OFR2 run on CoRh₂Zn (space group Fm-3m) finished: E_f = -0.10 eV per atom
r2SCAN+rVV10 run on Zn2AsCl (space group P41212) finished: E_f = -0.60 eV per atom
r2SCAN run on Y₂Tc₃Ga (space group P6₃/mmc) finished: E_f = -0.35 eV per atom
r2SCAN run on LuZr₂As₃ (space group Fmmm) finished: E_f = -1.41 eV per atom
r2SCAN run on CaPtAs (space group I4₁md) finished: E_f = -1.16 eV per atom
r2SCAN run on Y₈ThC₂N₄F₆ (space group Cm) finished: E_f = -2.56 eV per atom
r2SCAN run on Ti₂V₃Tc₄ (space group P-3m1) finished: E_f = -0.49 eV per atom
HSEsol run on AgIn₂₇As₂₇I (space group R3) finished: E_f = -0.29 eV per atom
r2SCAN run on CoO (space group R-3m) finished: E_f = -1.02 eV per atom [experimental value: CoO (cubic, Fm-3m): formation enthalpy -239.3 kJ/mol (298 K)]
r2SCAN run on Ni₃Pt₂Ga₁₀ (space group P4/mbm) finished: E_f = -0.43 eV per atom
HSE06 run on Cu₂MgSiS₄ (space group I-4) finished: E_f = -0.85 eV per atom
HSE06+D3 run on chalcopyrite-type ZnGeP₂ finished: E_f = -0.26 eV per atom [experimental value: formation enthalpy -96.7 kJ/mol]